Simulation summary

formula & space group & case & theory & remark & result \\
\hline
HfF$_4$(100) & - & reaction Hf* + F* + SiI4(g) → HfI* + SiFI3(g) at a top Hf atom (originally bonded to 6 F), 1.52 nm^2 surface supercell & r2SCAN+rVV10 & not checked against measurements & ΔE$_{rxn}$ for the ligand-uptake step -0.18 eV \\
the reaction cyclo[C(C(C)(CH3))CHCHC(CH3)CHCH]* + O* → cyclo[C(C(C)(CH3))CHCHC(CH2)CHCH]* + OH* on Ru(0001) & - & - & harmonic transition-state theory on optB88-vdW//rev-vdW-DF2 & the same calculation in rev-vdW-DF2 missed its lab check on barriers & log10 of the forward reaction rate per site in s⁻¹ at unit coverages and 200 °C -3.7; log10 of the forward reaction rate per site in s⁻¹ at unit coverages and 300 °C -0.8; log10 of the forward reaction rate per site in s⁻¹ at unit coverages and 400 °C 1.3; log₁₀(k_−1/s⁻¹), reverse step, per site with θ = 1 for each reacting adsorbate, T = 300 °C 3.2 \\
clean W(110) surface & - & reaction Hf(NMe2)4 → Hf(NMe2)3* + NMe2* (Hf(NMe2)4 = tetrakis(dimethylamido)hafnium) at a full inhibitor layer of benzaldehyde (bound by benzaldehyde → C7H5O* + ½ H2; 2.0 per nm²), simulation cell cross-section 1.48 nm² & optB88-vdW//r2SCAN+rVV10 & not checked against measurements; from a constrained structure, not a true saddle; the inhibitors move aside, over an unknown barrier & TS energy relative to separated reactants 0.12 eV; reaction barrier from the adsorbed state 1.07 eV; ΔE$_{TS}$ = E$_{TS}$(with inhibitor) − E$_{TS}$(without inhibitor), best site on each surface 3.08 eV \\
amorphous In-Ga-Zn-O (In:Ga:Zn = 2:3:1) & - & H atom (neighbours Ga at 1.59 Å (which has 3 O), In at 2.16 Å (5 O); nearest O at 2.45 and 2.60 Å) at interstitial H (charge -1; as H on metal; nearest metals Ga at 1.6 Å, In at 2.2 Å, Ga at 3.0 Å, Zn at 3.0 Å and Ga at 3.3 Å) & LAK on r2SCAN geometries & such values missed their lab check, which had only other elements; a learned potential made the glass; usually not the lowest form at this charge; includes a lasting rearrangement of the glass & ²H quadrupolar coupling constant (C_Q) 0.084 MHz; electric field gradient asymmetry parameter 0.08 \\
gas-phase reaction AlCl2(OMe) → AlCl2 + OMe & - & - & PBE0-D3(BJ) & not checked against measurements & bond-breaking enthalpy at 298 K 438.7 kJ mol⁻¹; entropy of reaction at 298 K and 1 bar 160 J/(mol K) \\
amorphous Al$_2$O$_3$ with 7.2 F atoms/nm² & - & Cl atom (bonded to Ta; Cl-Ta 2.33 Å) of intact adsorbed TaCl5, surface coverage 0.90 nm⁻² & r2SCAN on r2SCAN+rVV10 geometries & one small patch, and a learned potential made the glass; the surface is metastable, as it has a lower form; a bond of the surface opens & Bader effective charge of chlorine in the ground state -0.54 e; q$_{Bader}$(Cl) with the core hole (hole charge included) 0.10 e; change in adsorbate Bader electron population from the ground state to the core-hole state (overestimates electron transfer) 0.18 \\
wurtzite GaN with Mg on 8.33% of the cation sites and Zr on 8.33% of the cation sites & - & stress-free, one quasi-random Ga40Mg4Zr4N48 cell & r2SCAN+rVV10 & - & mean Z*$_⊥$(Ga), perpendicular to c 2.66 e; average Born effective charge of Ga, ∥ c 2.79 e; mean Z*$_⊥$(Mg), perpendicular to c 1.87 e; average Born effective charge of Mg, ∥ c 2.09 e; mean Z*$_⊥$(Zr), perpendicular to c 3.83 e; average Born effective charge of Zr, ∥ c 4.27 e \\
Ca + Te system (two neutral atoms in free space) & - & energies in the center-of-mass system, collision at zero impact parameter, lowest state found & scalar-relativistic CCSD(T) & not checked against measurements & internuclear separation at closest approach for E = 1 eV 2.097 Å; internuclear separation at closest approach for E = 3 eV 1.991 Å; internuclear separation at closest approach for E = 10 eV 1.769 Å; internuclear separation at closest approach for E = 30 eV 1.481 Å; internuclear separation at closest approach for E = 100 eV 1.159 Å; internuclear separation at closest approach for E = 300 eV 0.866 Å \\
rutile TiO$_2$ & P4$_2$/mnm & O-site vacancy, charge 0, spin 1, about C1 symmetry, nucleus: O with 3 Ti at 1.87 to 2.00 Å, 4.04 Å from the atom with the most spin & HSE06 & the sign means little, as η is near 1 & ¹⁷O quadrupolar coupling constant C$_Q$ -1.32 MHz; asymmetry parameter η 0.97 \\
aqueous cleavage of the In-O bond of In(OH)2(H2O)-OSn(OH)3 (a cluster model of an oxide of In, Ga, Zn or Sn, such as IGZO or ITO) by HF2⁻ & - & 3 added explicit waters, c(etchant) = 1 mol/L, via initial addition of the new group to the metal & r2SCAN-D4/SMD//B3LYP-D4 & this method missed its lab check; rough, as its top isn't a saddle; the metal has fewer neighbors than in many solids, so may react far more easily than its film; the metal may hold too few waters; ωB97M-V's barriers on metals are below measured ones; forms with a further bridge, which can be much lower, were left out & ΔG‡ at 25 °C (maximum rise in G from the reactants or any prior minimum) 30.1 kJ mol⁻¹; log10(k$_{Eyring}$/s⁻¹) per bond at 25 °C with 1 mol/L etchant 7.5 \\
α-cristobalite SiO$_2$(101) surface with 4.9 single silanol groups per nm² & - & S atom (in CH3O3S; bonded to 3 O and C) of the adsorbed product of the step OH* + MeSO3H → O3SMe* + H2O, surface coverage 0.61 nm⁻² & r2SCAN ΔSCF on r2SCAN+rVV10 geometries & its lab check passed, but had no case like this; the product may have lower forms & E$_B$(S 2p3/2) (adsorbate-free surface E$_{vac}$ = 0, calibrated to one experimental line) 174.83 eV \\
C5H5 adsorbate layer on the iridium (211) surface & - & cell cross-section 1.09 nm^2 & r2SCAN+rVV10//rev-vdW-DF2 & not checked against measurements & E$_f$ per adsorbate at 0.9 nm⁻² (average, referenced to CH$_4$(g) and H$_2$(g)) 3.54 eV; E$_f$ per adsorbate at 1.8 nm⁻² (average, referenced to CH$_4$(g) and H$_2$(g)) 3.67 eV; E$_f$ per adsorbate at 2.7 nm⁻² (average, referenced to CH$_4$(g) and H$_2$(g)) 3.93 eV; E$_f$ per adsorbate at 3.7 nm⁻² (average, referenced to CH$_4$(g) and H$_2$(g)) 4.52 eV \\
amorphous InGaZnO4 of low density (4.75 g/cm³) & - & In atom (bonded to 5 O; 2.72 Å from the defect) at interstitial H (charge -1; as a hydroxyl; nearest metals Zn at 2.3 Å, In at 2.6 Å, In at 2.7 Å, In at 2.8 Å and Ga at 2.9 Å) & HSE06 on r2SCAN geometries & such values missed their lab check, which had only other elements; a learned potential made the glass; metals trap two of the electrons, and in HSE06 such forms are almost never as stable as charge +1; includes a lasting rearrangement of the glass & C_Q (e²qQ/h) of ¹¹⁵In -191 MHz \\
clean Mo(110) surface & - & TaCl5 adsorbed on a full inhibitor layer of (dimethylamino)trimethylsilane (bound by SiMe3(NMe2) → SiC5H14N* + ½ H2; 2.0 per nm²), simulation cell cross-section 1.54 nm² & r2SCAN+rVV10 & not checked against measurements & molecular adsorption energy (negative if bound) -1.14 eV \\
a vacancy of O at the 180° domain wall on (10-10) in wurtzite ZnO & - & the zigzag inversion boundary IDB*, charge 0, one defect per 101 Å² of wall & r2SCAN+rVV10 & not checked against measurements & defect–wall interaction energy, with attraction counted as positive 0.096 eV; absolute energy difference between the two domains 0.000 eV \\
NiSi & Pnma & Cr substitutional on Ni & PBEsol & it's magnetic in only some functionals & local magnetic moment of the Cr defect atom, positive when parallel to the cell's total moment 0.00 μ_B \\
monoclinic HfO$_2$ & P2$_1$/c & Na substitutional on Hf, charge -2, spin 1/2, about C1 symmetry, nucleus: Hf with 7 O at 1.94 to 2.28 Å, 2.1 Å from the atom with the most spin & DD-PBE0 on HSE06 geometries & this charge is never the stable one & local spin population from Voronoi analysis -0.011 electrons \\
reactant complex of the gas-phase ligand exchange Ru(EtCp)(dmpd) + AlH3 → RuH(dmpd) + AlH2(EtCp) & - & singlet; dmpd: 2,4-dimethylpentadienyl & ωB97M-V//ωB97X-D3(BJ) & not checked against measurements & ΔH_298 with respect to the isolated reactants -83.3 kJ mol⁻¹ \\
gaseous BMeF & - & name: fluoro(methyl)boron & ωB97M-V//ωB97X-D3(BJ) & - & B 2p AO contribution to the ionized MO (vertical ionization) 43 %; B 2s AO contribution to the ionized MO (vertical ionization) 26 %; F 2p AO contribution to the ionized MO (vertical ionization) 9 %; C 2p AO contribution to the ionized MO (vertical ionization) 6 %; H 1s AO contribution to the ionized MO (vertical ionization) 6 %; proportion of the orbital losing an electron on vertical ionization that is not described by the free atoms' occupied shells 9 % \\
SiFI adsorbed on Si-terminated tetragonal MoSi2(112) & - & - & RPBE//rev-vdW-DF2 & the same calculation in rev-vdW-DF2 missed its lab check; some starts fell apart, so it may be short-lived & ΔE$_f$ [HF(g)/SiH$_4$(g)/HI(g)/H$_2$(g) reference] -1.84 eV \\
the gas-phase dissociative ionization e⁻ + CFBrI2 → CBrI2 + F⁺ + 2 e⁻ & - & - & ωB97M-V//ωB97X-D3(BJ) & - & reaction threshold energy from thermochemistry at 0 K 21.78 eV \\
wurtzite AlN with Mg on 25% of the cation sites and Zr on 25% of the cation sites & - & stress-free, one quasi-random Al24Mg12Zr12N48 cell, lowest unconstrained path found for polarization reversal in 48 formula units & HSE06 on r2SCAN+rVV10 geometries & not checked against measurements & polarization reversal barrier 35.4 meV per formula unit \\
zinc blende SiGe & F$\bar{4}$3m & H interstitial, chemically ordered alloy, most stable configuration at every charge state & DD-r2SCAN & not checked against measurements & P$_{min}$ (q = +1, E$_F$ at VBM), lowest principal value of the elastic dipole tensor P$_{ij}$ (P > 0 for expansion) 4.2 eV; elastic dipole tensor, middle principal component, q = +1, E$_F$ at VBM, positive if the defect expands the lattice 4.2 eV; highest principal component of the elastic dipole tensor, P$_{max}$ (charge state +1, Fermi level at the valence band maximum, positive for expansion of the host) 9.0 eV \\
180° polarization domain wall with (110) as its wall plane in ferroelectric tetragonal BaTiO$_3$ & - & -1.5% epitaxial strain, polar axis along the film normal & LDA on r2SCAN+rVV10 geometries & not checked against measurements; may not be converged with the cell's length & energy barrier for domain-wall motion by one step, per unit area 61.4 mJ/m² \\
Nb + Tc system (two neutral atoms in free space) & - & lowest-energy electronic solution found, vs. two non-interacting atoms & scalar-relativistic PBE0 & not checked against measurements & interaction energy at a separation of 1.3 Å 31.65 eV; interaction energy at a separation of 1.4 Å 15.47 eV; interaction energy at a separation of 1.5 Å 5.834 eV; interaction energy at a separation of 1.6 Å 0.350 eV; interaction energy at a separation of 1.8 Å -3.815 eV; interaction energy at a separation of 2 Å -4.333 eV \\
diamond cubic Si & - & In on a lattice site neighboring the Cu interstitial, most stable geometry for each charge state & r2SCAN & - & minimum principal component of the elastic dipole tensor for q = 0 (positive = expansive) 9.4 eV; intermediate eigenvalue of the elastic dipole tensor in charge state 0 (positive for lattice expansion) 10.2 eV; elastic dipole tensor, max. principal value (q = 0, > 0 for expansion) 10.3 eV \\
amorphous In-Ga-Zn-O (In:Ga:Zn = 2:1:1) & - & O atom (bonded to 2 In and 2 Zn; 3.43 Å from the defect) at interstitial H (charge -1; as a hydroxyl; nearest metals Ga at 2.3 Å, Zn at 2.5 Å, In at 2.7 Å, In at 2.8 Å and Zn at 2.8 Å) & r2SCAN & such values missed their lab check; a learned potential made the glass; it may ionize in a larger cell; metals trap two of the electrons, and in HSE06 such forms are almost never as stable as charge +1; includes a lasting rearrangement of the glass & ¹⁷O C_Q -3.28 MHz; electric field gradient asymmetry parameter 0.14 \\
MoOCl2 adsorbed on Si-terminated Mo3Si(110) & - & - & detailed balance with unit sticking on r2SCAN+rVV10//rev-vdW-DF2 & the same calculation in rev-vdW-DF2 missed its lab check on binding energies; some starts fell apart, so it may be short-lived & log10 of the rate constant for desorption in s⁻¹ at 200 °C -20.5; log10 of the rate constant for desorption in s⁻¹ at 300 °C -13.6; log10 of the rate constant for desorption in s⁻¹ at 400 °C -8.9 \\
Si–C bond cleavage by aqueous F⁻ in the low-k organosilicate cluster model Si(OH)$_3$-CH$_3$ & - & 3 additional explicit water molecules, 1 M etchant, associative mechanism & B3LYP-D4/C-PCM & this method missed its lab check & free energy rise between the two structures that determine the ωB97M-V barrier (25 °C) 184.9 kJ mol⁻¹ \\
one Zn atom in Al(111) (substitutional site, top surface layer) & - & - & rev-vdW-DF2 & - & Zn z-coordinate relative to the top atoms of the clean slab (positive towards vacuum) 0.03 Å; distance of Zn from the ideal lattice position 0.03 Å; distance between Zn and the closest Al atom 2.84 Å; Bader effective charge of Zn -0.38 e; largest shift in a host atom's position 0.03 Å \\
the gas-phase dissociation CF3CN → CF2CN + F & - & parent molecule: trifluoroacetonitrile & r2SCAN-D4//ωB97X-D3(BJ) & not checked against measurements & ΔE$_{diss}$(0 K) 4.78 eV \\
Rh self-diffusion along the coincidence interface of Rh(111) with TiN(001) & - & commensurate 16:11 interface supercell, rotated 4.3°, TiN strained 2.4%/-0.8% & RPBE & the same calculation in r2SCAN missed its lab check; an idealized interface & [$\bar{1}$01] diffusion activation energy, migration plus any defect formation 1.90 eV; [1$\bar{2}$1] diffusion activation energy, migration plus any defect formation 1.90 eV; activation energy difference relative to bulk diffusion, along the easiest direction -1.54 eV \\